{"formula": "bare α-Al2O3(0001)", "case": "Sn atom (bonded to 3 Cl, and to 2 O of the surface) of intact adsorbed SnCl4, coverage 0.73 per nm²", "xc": "r²SCAN on r²SCAN+rVV10 geometries", "remark": "partly dissociated, with a bond stretched by over 18%; at best metastable, as a reacted form is lower; less sure, as electrons probably drifted into a level that the hole pulls down", "Bader charge of Sn (with the core hole, counting its charge) [e]": 2.33, "adsorbate's gain of Bader electrons with the core hole (which overstates the charge transfer)": 0.37}